{"compound": "amorphous Al2O3 on an amorphous SiO2 substrate", "system": "Si atom (bonded to 3 O at 1.57 to 1.63 Å and 1 F at 1.63 Å; bonded to the added F; 0.1 Å into the amorphous Al2O3 from the interface) at an O vacancy with added F (charge +1; 0.3 Å into the amorphous Al2O3 from the interface) in a stack", "method": "DFT-HSE06", "remark": "one small model of the interface; includes a wider rearrangement of the stack", "ground-state intrinsic atomic orbital charge q_IAO of Si [e]": 1.84}
{"compound": "LiF → Li + F (gas phase)", "method": "ωB97M-V//ωB97X-D3(BJ)", "remark": "not checked against measurements", "bond cleavage energy at 0 K [eV]": 5.88}
{"compound": "GaN (wurtzite), Lu content 8.33% of cation sites", "system": "(0001) film, equibiaxial strain -1%, one SQS realization (Ga44Lu4N48), single polarization domain", "method": "DFT-r2SCAN", "remark": "not checked against measurements", "e33 piezoelectric coefficient [C/m2]": 0.79, "e31 piezoelectric coefficient [C/m2]": -0.52, "e15 piezoelectric coefficient [C/m2]": -0.33, "e31,eff of a substrate-clamped thin film [C/m2]": -0.77}
{"compound": "amorphous oxide with a metal composition of In:Ga:Zn = 1:1:2", "system": "Zn atom (bonded to 4 O; 3.85 Å from the defect) at an O vacancy holding two H (charge +2; as one H on metal and a hydroxyl; the missing O was bonded to 1 In and 3 Zn; nearest metals Zn at 2.0 Å, Zn at 2.0 Å, In at 2.1 Å, Zn at 2.4 Å and Zn at 3.6 Å)", "method": "HSE06 on r²SCAN geometries", "remark": "such values missed their lab check; a learned potential made the glass", "⁶⁷Zn C_Q [MHz]": 25.8}
{"compound": "amorphous SiO2 surface bearing 4.1 OH groups per nm²", "system": "reaction O-H* + MoCl5 → O-MoCl4* + HCl at a full inhibitor layer of CF3COOH (bound by CF3COOH + OH* → C2O2F3* + H2O; 3.4 per nm²), less one molecule per cell,, surface cell area 1.45 nm², p = 10 Pa", "method": "transition-state theory on optB88-vdW//r²SCAN+rVV10", "remark": "not checked against measurements; one patch of a glass that a learned potential made; the slab has a lower form; with estimated vibrations", "log10 of the net rate per site in s⁻¹ at 250 °C, ignoring competing reactions": -2.5, "log10 of the net rate per site in s⁻¹ at 400 °C, ignoring competing reactions": -2.2, "log10 of the net rate per site in s⁻¹ at 550 °C, ignoring competing reactions": -1.9}
{"compound": "baddeleyite-type hafnium(IV) oxide", "system": "substitutional F impurity at the O site, O_3c site, defect charge +1, N_def = 1×10²⁰ cm⁻³, scattering by carriers omitted, directional average", "method": "PBEsol (partly with r²SCAN force constants) + T-matrix and Boltzmann transport", "remark": "the same calculation in r2SCAN missed its lab check on dopants that give free carriers; the defect's scattering is probably a little low; the host's anharmonic force constants fit less well than usual", "κ_lat at room temperature with boundary scattering (L = 20 nm) [W/(m·K)]": 5.16, "κ_lat at room temperature with boundary scattering (L = 100 nm) [W/(m·K)]": 8.12, "κ_lat at room temperature with boundary scattering (L = 1000 nm) [W/(m·K)]": 11.3}
{"compound": "rhombohedral diantimony tritelluride", "system": "substitutional Ti impurity at the Sb site", "method": "r²SCAN+rVV10 with HSE06 band edges", "remark": "a further charge may be stable; this method missed its lab check", "max. stable charge state q [e]": 1, "lowest stable defect charge state [e]": 0.00}
{"compound": "dissociative electron capture by gaseous NbFCl to give NbF⁻ and atomic chlorine", "method": "r²SCAN-D4//ωB97X-D3(BJ)", "remark": "not checked against measurements; a ground state's spin is unsure", "reaction threshold energy from thermochemistry at 0 K [eV]": 4.40}
{"compound": "NiNbTe5", "space_group": "Cmcm, No. 63", "system": "structure optimized with r2SCAN, axes chosen so that c > b > a", "method": "r²SCAN + Boltzmann transport with a constant mean free path", "remark": "this method missed its lab check; without dispersion, so weakly bound layers or chains may lie too far apart; a component's sign depends on the scattering that is assumed; so anisotropic that a polycrystal's value can lie far from the mean", "ordinary Hall effect (OHE) coefficient in a weak a-axis magnetic field at 295 K (negative for electrons) [×10⁻¹⁰ m³/C]": -36.2, "ordinary Hall coefficient for B ∥ b and ωcτ ≪ 1 at 295 K (RH < 0 for electrons) [×10⁻¹⁰ m³/C]": 3.85, "low-field ordinary Hall coefficient RH at 295 K for B ∥ c [×10⁻¹⁰ m³/C]": 5.12, "directional mean of the ordinary Hall coefficient for ωcτ ≪ 1 at 295 K (RH < 0 for electrons) [×10⁻¹⁰ m³/C]": -9.08}
{"compound": "amorphous In-Ga-Zn oxide (In:Ga:Zn = 2:2:1)", "system": "In atom (bonded to 6 O; 3.49 Å from the defect) at interstitial H (charge -1; as H on metal; nearest metals In at 1.9 Å, In at 2.0 Å, Ga at 2.6 Å, Ga at 3.1 Å and In at 3.1 Å)", "method": "DFT-r2SCAN", "remark": "such values missed their lab check, which had only other elements; a learned potential made the glass; usually not the lowest form at this charge", "¹¹⁵In C_Q [MHz]": 215, "quadrupole asymmetry parameter η": 0.66}
{"compound": "the gas-phase reaction SnCl3(NHiPr) → SnHCl3 + HN=CMe2", "method": "transition-state theory on ωB97M(2)//PBE0-D3(BJ)", "remark": "not checked against measurements", "log10[k∞(200 °C)/s⁻¹]": -10.9, "log10[k∞(300 °C)/s⁻¹]": -6.7, "log10[k∞(400 °C)/s⁻¹]": -3.7}
{"compound": "zinc blende gallium monophosphide", "system": "substitutional Li impurity at the Ga site, lowest-energy configuration for each charge state", "method": "DFT-HSE06", "remark": "not checked against measurements", "isotropic elastic dipole in charge state -2 with the Fermi level at the VBM (positive for lattice expansion) [eV]": -0.1}
{"compound": "RuAl (110) surface, bare before adsorption, with 4.0 × 10¹⁴ H atoms/cm² adsorbed", "system": "removal of one surface atom as Ru(g), simulation cell with a 1.00 nm² cross-section parallel to the surface", "method": "rev-vdW-DF2//r²SCAN+rVV10", "remark": "not checked against measurements; an upper bound; r2SCAN+rVV10's magnetism here may be an artefact", "minimum removal energy over the sites sampled, any ligands coming from the surface [eV]": 7.76}
{"compound": "freestanding ZrO2 membrane with (001) faces and 6 cation layers, derived from the polar oIII polymorph (Pca2_1)", "system": "polar axis: c, cell area: 27 Å², positive face: N replaces O, negative face: H⁺ added, 1 of each per cell", "method": "LDA on r²SCAN+rVV10 geometries", "remark": "not checked against measurements; sensitive to the arrangement of H", "vacuum level step across the film (positive-polarization side minus negative-polarization side) [eV]": 1.26}
{"compound": "molybdenum monophosphide", "space_group": "P-6m2, No. 187", "system": "substitutional Co impurity at the P site, rich conditions defined by equilibrium with the elemental solids or by vacancy formation energies falling to zero, other intermetallic or compound phases disregarded", "method": "RPBE on r²SCAN geometries", "remark": "not checked against measurements", "dissolution energy of Co from bulk Co (Mo-rich) [eV]": 1.65, "dissolution energy of Co from bulk Co (P-rich) [eV]": 2.90}
{"compound": "substitutional Ge at the Si site 4.2 Å below the Si-terminated (011) surface of MnP-type RhSi", "system": "crystal axes b, a, c in order of increasing length", "method": "r²SCAN+rVV10 on rescaled rev-vdW-DF2 geometries", "remark": "the same calculation in rev-vdW-DF2 missed its lab check on pure metals", "Ge-for-Si substitution energy vs. solid germanium and silicon [eV]": 0.64}